Computed values

DFT-r2SCAN gives manganese aluminum germanide [Pnma] (at T = 600 K) a force from third-order IFCs as % of that from second-order IFCs at classical thermal displacements of 27, a Γ_4ph as a percentage of Γ_total for heat-carrying phonons of 10 and a coherences' conductivity κC as a percentage of total lattice thermal conductivity of 17. DFT-HSE06 gives CsC₄O₃N₂H₄I [P1̄] an optical dielectric constant of 2.58, an index of refraction of 1.61, a birefringence Δn of 0.167, an optical reflectivity at photon energies below Eg of 0.054 and an electronic part of the polarisability (αel) of 19.5 Å³ per formula unit. DFT-r2SCAN predicts that F₆GaNb [P312] has a maximum electronic contribution to the Pockels coefficient of 1.30 pm/V. r2SCAN + SOC predicts that electrons in BaHCl [P4/nmm] has a peak τ-scaled power factor σS²/τ at room temperature of 3.2 ×10¹⁰ W/(m K² s), a peak τ-scaled power factor σS²/τ at 600 K of 9.0 ×10¹⁰ W/(m K² s) and a peak τ-scaled power factor σS²/τ at 900 K of 16 ×10¹⁰ W/(m K² s). r2SCAN+rVV10 and r2SCAN predicts that rhombohedral bismuth telluride has a band center of the strongest IR absorption of 65 1/cm, an intensity of the strongest infrared line of 2074 km/mol, a total infrared intensity of 2396 km/mol and a wavenumber of the highest-lying longitudinal polar phonon of 144 1/cm. DFT-PBEsol predicts that Zr3P [P42/n] has an electron–phonon coupling constant λ of 0.47, a share of the total EPC constant due to the three lowest-frequency phonon branches of 5 %, a superconducting Tc of 0.96 K, a superconducting critical temperature Tc (anisotropic calculation) of 1.0 K, a Tc^McMillan of 1.1 K and a superconducting transition temperature from the Allen–Dynes formula of 1.1 K. r2SCAN and r2SCAN+rVV10 gives SrTe2F10 [C2/c] an εs of 9.5. r2SCAN+U predicts that CoNiO₆Y₂ [P2₁/c] (at T = 600 K) has a force from third-order IFCs as % of that from second-order IFCs at classical thermal displacements of 21, a Γ_4ph as a percentage of Γ_total for heat-carrying phonons of 8 and a coherences' conductivity κC as a percentage of total lattice thermal conductivity of 19. r2SCAN+rVV10 and r2SCAN predicts that AgIn₃P₂Se₂ [P4̄m2] has a directionally averaged high-frequency permittivity of 9.09. DFT-r2SCAN predicts that rhombohedral perovskite CuLaO₃ (at T = 600 K) has a phonon thermal conductivity of 1.9 W/(m·K), a kL (no isotope scattering) of 1.9 W/(m·K), a lattice thermal conductivity at a grain size of 100 nm of 1.8 W/(m·K), a thermal diffusivity α (lattice only) of 0.56 mm²/s, a CV of 3.42 MJ/(m³ K) and a heat-capacity-weighted mean anharmonic linewidth relative to frequency (%) of 7.5. DFT-HSE06 gives the Ge 3d5/2 core level of Ca₂Ge₃Pt [P6/mmm] a binding energy with respect to EF of 28.49 eV. DFT-r2SCAN predicts that Ba₂F₂GeS₃ [Pnma] (at T = 600 K) has a median phonon MFP for thermal transport of 22 nm, a median heat-carrier speed of 2.2 km/s and a τ_median of heat-conducting phonons of 7.3 ps. DFT-r2SCAN predicts that magnesium hafnate [R3c] has an averaged Mg self-IFC of 164 N/m, an averaged Hf self-IFC of 398 N/m and an averaged O self-IFC of 213 N/m. DFT-r2SCAN predicts that BaCeN2 [P63/mmc] has a u_rms,∥c(Ba, 298 K) of 0.091 Å, a 298 K rms displacement ⟨u_⊥c²⟩^(1/2) of barium atoms of 0.086 Å, a u_rms,∥c(Ce, 298 K) of 0.074 Å, a 298 K rms displacement ⟨u_⊥c²⟩^(1/2) of cerium atoms of 0.069 Å, a u_rms,∥c(N, 298 K) of 0.096 Å and a 298 K rms displacement ⟨u_⊥c²⟩^(1/2) of nitrogen atoms of 0.110 Å. r2SCAN+rVV10 predicts that Ag₂GeMgTe₄ [I4̄2m] (at T = 300 K) has an a-axis phonon thermal conductivity κph of 0.97 W/(m·K), a lattice thermal conductivity κl in the b direction of 0.97 W/(m·K) and a κ_lat (c axis) of 0.67 W/(m·K). DFT-r2SCAN gives H₂HfTe [R3m] a per-axis rms displacement of Hf atoms from equilibrium at 0 K of 0.030 Å, a per-axis rms displacement of H atoms from equilibrium at 0 K of 0.140 Å and a per-axis rms displacement of Te atoms from equilibrium at 0 K of 0.033 Å. r2SCAN+U gives B₂CoO₆Si [R3̄] (at T = 300 K) a force from third-order IFCs as % of that from second-order IFCs at classical thermal displacements of 11, a Γ_4ph as a percentage of Γ_total for heat-carrying phonons of 4 and a coherences' conductivity κC as a percentage of total lattice thermal conductivity of 1. DFT-r2SCAN predicts that KNaS [Pnma] (at T = 300 K) has a phonon thermal conductivity of 2.0 W/(m·K), a kL (no isotope scattering) of 2.1 W/(m·K), a lattice thermal conductivity at a grain size of 100 nm of 1.7 W/(m·K), a thermal diffusivity α (lattice only) of 1.3 mm²/s, a CV of 1.58 MJ/(m³ K) and a heat-capacity-weighted mean anharmonic linewidth relative to frequency (%) of 3.2. DFT-r2SCAN gives N₄Sr₃W [Pmn2₁] a volume per atom of 19.4 Å3/atom. r2SCAN + SOC gives electrons in SrYAgSe3 [Cmcm] a peak τ-scaled power factor σS²/τ at room temperature of 4.5 ×10¹⁰ W/(m K² s), a peak τ-scaled power factor σS²/τ at 600 K of 14 ×10¹⁰ W/(m K² s) and a peak τ-scaled power factor σS²/τ at 900 K of 25 ×10¹⁰ W/(m K² s). DFT-r2SCAN predicts that LaO₆RuSrZn [Pc] has a F_vib including zero-point energy at 50 K of 56 meV per atom, a F_vib including zero-point energy at 100 K of 54 meV per atom, a F_vib including zero-point energy at 200 K of 43 meV per atom, a F_vib including zero-point energy at 298 K of 24 meV per atom, a F_vib including zero-point energy at 600 K of -74 meV per atom and a F_vib including zero-point energy at 1000 K of -260 meV per atom. r2SCAN+rVV10 and r2SCAN predicts that CuGaSeTe [Cc] has a highest electromechanical coupling k² in the thickness-shear mode of 0.1 %, a maximum effective transverse piezoelectric coefficient e31,f of 0.09 C m⁻² and a (e31,f²/ε)_max of 0.1 GPa. r2SCAN+rVV10 gives FrI₃Zn [Cmc2₁] an average phonon frequency of the Fr atoms of 34 1/cm, an average phonon frequency of the Zn atoms of 139 1/cm and an average phonon frequency of the I atoms of 72 1/cm. r2SCAN + SOC gives holes in the valence band of Cd₂HgSe₃ [Cc] (remark: The undoped crystal's own electrons and holes change the coefficient by 10 μV/K or more up to 10¹⁸ per cm³ at 600 K and up to 10¹⁹ at 900 K, and the second set's often at heavier doping and lower temperature too. Those values, of which some even have their sign reversed, hang on the gap, and on giving electrons and holes the same relaxation time. r2SCAN usually makes a gap too narrow. HSE06 gives these bands a gap of 0.81 eV) an absolute Seebeck coefficient S(T = 900 K) at doping level N = 1e+18 cm⁻³ of -134 μV K⁻¹, an absolute Seebeck coefficient S(T = 900 K) at doping level N = 1e+19 cm⁻³ of 287 μV K⁻¹, an absolute Seebeck coefficient S(T = 900 K) at doping level N = 1e+20 cm⁻³ of 282 μV K⁻¹ and an absolute Seebeck coefficient S(T = 900 K) at doping level N = 1e+21 cm⁻³ of 127 μV K⁻¹. HSE06 + SOC gives holes in CaCu4As2 [R-3m] an absolute Seebeck coefficient S(T = 900 K) at doping level N = 1e+18 cm⁻³ of -26 μV K⁻¹, an absolute Seebeck coefficient S(T = 900 K) at doping level N = 1e+19 cm⁻³ of -26 μV K⁻¹, an absolute Seebeck coefficient S(T = 900 K) at doping level N = 1e+20 cm⁻³ of -26 μV K⁻¹ and an absolute Seebeck coefficient S(T = 900 K) at doping level N = 1e+21 cm⁻³ of -20 μV K⁻¹. DFT-r2SCAN gives Ge₃Si₁₃ [P1] a maximum longitudinal piezoelectric stress coefficient of 0.01 C m⁻², a piezoelectric coefficient d33 maximized over crystal orientation of 0.0 pC/N, a max. shear d coefficient of 0.1 pC/N, an unsigned hydrostatic piezo coefficient dh of 0.0 pC/N, a max. longitudinal piezo voltage constant g of 0.3 mV m/N and a largest electromechanical coupling k_t² of 0.0 %. r2SCAN+U predicts that Ni₂O₄Pd [Cmmm] (at T = 600 K) has a median phonon MFP for thermal transport of 18 nm, a median heat-carrier speed of 3.3 km/s and a τ_median of heat-conducting phonons of 4.7 ps. r2SCAN + SOC predicts that holes in the valence band of C₂CoLa [Cc] (remark: The undoped crystal's own electrons and holes change the coefficient by 10 μV/K or more up to 10²⁰ per cm³ at 300 K, up to 10²¹ at 600 K and up to 10²¹ at 900 K, and the second set's often at heavier doping and lower temperature too. Those values, of which some even have their sign reversed, hang on the gap, and on giving electrons and holes the same relaxation time. r2SCAN usually makes a gap too narrow. HSE06 gives these bands a gap of 0.31 eV) has an absolute Seebeck coefficient S(T = 300 K) at doping level N = 1e+18 cm⁻³ of -9 μV K⁻¹, an absolute Seebeck coefficient S(T = 300 K) at doping level N = 1e+19 cm⁻³ of 2 μV K⁻¹, an absolute Seebeck coefficient S(T = 300 K) at doping level N = 1e+20 cm⁻³ of 85 μV K⁻¹ and an absolute Seebeck coefficient S(T = 300 K) at doping level N = 1e+21 cm⁻³ of 64 μV K⁻¹. r2SCAN+rVV10 gives Na₂RbSe₄Ta [I4̄2m] (remark: has imaginary modes; without LO-TO splitting) a highest-frequency Γ mode without LO–TO splitting of 276 1/cm. r2SCAN + SOC predicts that WC-type tantalum nitride (remark: The undoped crystal's own electrons and holes change the coefficient by 10 μV/K or more up to 10¹⁹ per cm³ at 300 K, up to 10²⁰ at 600 K and up to 10²⁰ at 900 K, and the second set's often at heavier doping and lower temperature too. Those values hang on the overlap, and on giving electrons and holes the same relaxation time. r2SCAN can close a real gap. HSE06 gives these bands no gap) has a number density of carriers of each sign without doping at room temperature of 3.1e+19 cm^-3, a number density of carriers of each sign without doping at 600 K of 5.5e+19 cm^-3 and a number density of carriers of each sign without doping at 900 K of 8.9e+19 cm^-3. DFT-r2SCAN predicts that GaMg₂N₄P [Pmn2₁] has a stiffness matrix element C44 of 102 GPa, a stiffness matrix element C55 of 82.3 GPa and a stiffness matrix element C66 of 55.0 GPa. DFT-r2SCAN gives O₇SbScY₂ [Imma] an averaged Y self-IFC of 182 N/m, an averaged Sc self-IFC of 256 N/m, an averaged Sb self-IFC of 633 N/m and an averaged O self-IFC of 211 N/m.